DFT results

## amorphous indium gallium oxide with an atomic In:Ga ratio of 2:1, H atom (of a hydroxyl; nearest O at 0.973 and 2.42 Å; its O has In at 2.21 Å (which has 6 O), In at 2.27 Å (5 O), In at 2.33 Å (5 O)) at interstitial H (charge -1; as a hydroxyl; nearest metals In at 2.6 Å, In at 2.6 Å, In at 2.8 Å, In at 2.9 Å and In at 3.3 Å)
LAK on r2SCAN geometries results
remark: such values missed their lab check, which had only other elements; a learned potential made the glass; metals trap two of the electrons, and in HSE06 such forms are almost never as stable as charge +1
electric quadrupole coupling constant C_Q of the ²H nucleus: 0.278 MHz
quadrupole asymmetry parameter η: 0.03

## SiO₂(101) (α-cristobalite, OSiMe3: 2.4 nm⁻², OH: 2.4 nm⁻²), intact adsorbed N2H4, surface coverage 0.61 nm⁻²
r2SCAN on r2SCAN+rVV10 geometries results
remark: one of several forms of this termination
vacuum-level shift upon adsorption (vs. the adsorbate-free surface): -0.03 eV

## bare Ir(111), band of the symmetric Ir-O stretch of O bonded to three Ir (one mode per cell) at the reacting site after the step RuO4 → RuO3* + O*, 1.0 nm² cell
PBEsol results
remark: not checked against measurements; the product may have lower forms
IR band intensity per simulation cell (electric field along the surface normal): 1.6 km/mol

## zinc-blende BAs, H interstitial, charge -1, C3v symmetry, local vibrational mode: the highest of 4, mainly a stretch of B-H
r2SCAN results
mode kinetic energy fraction on the defect H: 0.94
squared amplitude of the normalized mass-weighted eigenvector on a B atom 1.20 Å from the defect H: 0.06
angular deviation from ⟨111⟩ of the motion of the hydrogen atom in the defect: 0 °

## β-Si₃N₄, substitutional Hg impurity at the Si site, charge 0, spin 1, about Cs symmetry, nucleus: N with 2 Si at 1.73 Å and 1 Hg at 2.16 Å, with the most spin
PBEsol on HSE06 geometries results
¹⁴N Fermi contact hyperfine constant: 8.84 MHz
¹⁴N dipolar HFCC A_dip (A∥ = A_iso + 2A_dip): 12.8 MHz
¹⁴N quadrupole coupling constant e²qQ/h: 2.60 MHz
atomic spin population (Voronoi partitioning): 0.572 electrons

## polar o-phase (Pca21) ZrO₂ (001) film with 6 layers of metal ions and vacuum on both sides, c is the polar axis, NH on O sites at 1 per 27 Å² on each surface, faces assigned from the as-cleaved polarization
r2SCAN+rVV10 results
remark: not checked against measurements; the film left that phase as it relaxed, and what it became depends on the search; rough, as the bare film leaves this phase
energy of reaction of the bare film with NH₃ to release H₂O, per O replaced by NH (exothermic if negative): 1.139 eV

## Cu2O in Pn-3m, Cl on O's site next to a vacancy of Cu, charge 0, atom: O with 3 Cu at 1.81 Å, 1.7 Å from the defect
HSE06 ΔSCF on r2SCAN geometries results
remark: such values missed their lab check
O 1s core-level binding energy shift from the defect-free crystal: -1.45 eV

## freestanding (100)-oriented nonpolar Pbcn Hf₀.₅Zr₀.₅O₂ thin film with a thickness of 6 cation layers, hkl relative to a 4.9 Å × 5.7 Å × 5.2 Å cell, alternating Hf and Zr cation planes, each surface covered with 1 HF per 30 Å² cell
r2SCAN+rVV10 results
remark: not checked against measurements; the bare film is only metastable
E_ads per HF on the clean slab (negative if exothermic): -2.728 eV

## amorphous gallium zinc oxide with an atomic Ga:Zn ratio of 1:2, O atom (bonded to 1 Ga and 3 Zn; 3.09 Å from the defect) at interstitial H (charge -1; as H on metal; nearest metals Zn at 1.6 Å, Zn at 1.6 Å, Ga at 3.0 Å, Zn at 3.5 Å and Zn at 3.6 Å)
r2SCAN results
remark: not checked against measurements; a learned potential made the glass; usually not the lowest form at this charge; includes a lasting rearrangement of the glass; without the cell's charged background, about 0.2 eV higher per unit of positive charge; with the core hole its sign may differ
O 1s binding energy shift without final-state effects, relative to the O average in the defect-free film: 0.46 eV
initial-state O 1s core-level binding energy shift relative to the same atom in the defect-free structure: 0.11 eV

## ZnEt2 adsorbed on bare ZrN(100), coverage 0.73 per nm², intact
vdW-DF2 results
shortest adsorbate–surface Zn–N distance: 2.21 Å

## one H substituting for O in amorphous In-Ga-Mg oxide (In:Ga:Mg = 1:1:1), total charge +1, r(H–Ga) = 1.57 Å, r(H–Mg) = 1.90 Å, r(H···O) = 2.54 Å to the nearest O
r2SCAN results
remark: a learned potential made the glass; this method's wavenumbers just missed their lab check
highest harmonic vibrational frequency of H: 1938 cm^-1
QTAIM charge of H: -0.51 e

## SiH₂CH₃ adsorbed on the Si-terminated CoSi₂(111) surface pre-covered by 9.9 Cl nm⁻², A = 1.12 nm²
optB88-vdW//rev-vdW-DF2 results
remark: the same calculation in rev-vdW-DF2 missed its lab check on clean surfaces; the surface itself rearranges; the layer rearranges into a higher form than its reference, and a lower one may exist; an adsorbed state may be short-lived; the layer has a lower arrangement that the search missed; may include a further rebuilding of the surface
reaction energy to form it from the gases CH₄, SiH₄ and H₂: 0.55 eV
coverage-induced change in adsorption energy from the clean surface (positive if weaker): 1.13 eV